| crystal | symmetry | system | functional | remark | result |
|---|---|---|---|---|---|
| Ni1 P3 Sr2 Zn2 | P63/mmc | Ba(Sr), site fraction 1/12 | DFT-LDA | - | DOS within ~0.4 eV of E_F 0.378 states/eV per atom; maximum atom-resolved spin moment 0.001 Bohr magnetons |
| Si4 Ti5 | P41212 | - | HISS | - | DOS within ~0.4 eV of E_F 0.408 states/eV per atom |
| Ag2 S6 Sb1 V3 | P31m | Cl(S) (3-fold site), site fraction 1/18 | r²SCAN | - | DOS within ~0.4 eV of E_F 0.520 states/eV per atom |
| Au2 Cu16 Pt3 Zn3 | P1 | two solute atoms near each other | rev-vdW-DF2 | - | DOS within ~0.4 eV of E_F 0.350 states/eV per atom |
| Co3Si | P63/mmc | Al substituting for Si, 1 in 6 | GGA-PBEsol | - | DOS within ~0.4 eV of E_F 1.368 states/eV per atom; spin polarization near E_F -41.32 %; cell spin magnetic moment 16.82 Bohr magnetons; maximum atom-resolved spin moment 1.016 Bohr magnetons |
| Co4 Cu4 Ru1 | I4/mmm | - | r²SCAN | - | DOS within ~0.4 eV of E_F 0.722 states/eV per atom; spin polarization near E_F -55.89 %; maximum atom-resolved spin moment 1.999 Bohr magnetons |
| Co1 Mn1 Ni3 Pd3 | P4mm | Zn(Ni) (next to 2 Co, 2 Mn, 6 Ni and 2 Pd), site fraction 1/12 | r²SCAN | doubtful | DOS within ~0.4 eV of E_F 0.707 states/eV per atom |
| Co2 Hf1 Ni1 Si5 | P3m1 | Ga(Si) (site 5 of 5), site fraction 1/20 | r2SCAN+rVV10 | - | DOS within ~0.4 eV of E_F 0.373 states/eV per atom |
| In2 Pt3 | P63/mmc | Ge(In) (site 1 of 3), site fraction 1/16 | r2SCAN+SOC | - | DOS within ~0.4 eV of E_F 0.232 states/eV per atom |
| Fe13 Ge3 | Pm-3m | Pd(Fe) (site 4 of 4), x_Pd = 7.69% | MS-PBEl | - | DOS within ~0.4 eV of E_F 0.684 states/eV per atom; spin polarization near E_F -30.46 %; cell spin magnetic moment 28.98 Bohr magnetons; maximum atom-resolved spin moment 2.748 Bohr magnetons |
| Cu1 La3 N3 | P4/mmm | v(N)× (next to 1 Cu), 28 atoms/cell | r²SCAN | - | DOS within ~0.4 eV of E_F 0.275 states/eV per atom |
| MgLaPt2Al2 | P-3m1 | Mn substituting for Mg, 1 in 6 | rMS-RPBEl | - | DOS within ~0.4 eV of E_F 0.562 states/eV per atom; spin polarization near E_F -4.20 %; cell spin magnetic moment 3.581 Bohr magnetons; maximum atom-resolved spin moment 3.756 Bohr magnetons |
| La4Pd3Ag | Pmm2 | - | r2SCAN+SOC | - | DOS within ~0.4 eV of E_F 0.811 states/eV per atom |
| ordered Sr0.75Ca0.25FeO3 | Amm2 | K(Sr) (site 3 of 3), site fraction 1/6 | HSE12 | - | DOS within ~0.4 eV of E_F 0.064 states/eV per atom; spin polarization near E_F 98.73 %; maximum atom-resolved spin moment 3.657 Bohr magnetons |
| SrNiSn2 | P21/m | - | r²SCAN | - | DOS within ~0.4 eV of E_F 0.481 states/eV per atom |
| As4 Ca1 Hf1 Y2 | P2/m | La(Ca), site fraction 1/4 | mBEEF | - | DOS within ~0.4 eV of E_F 0.132 states/eV per atom |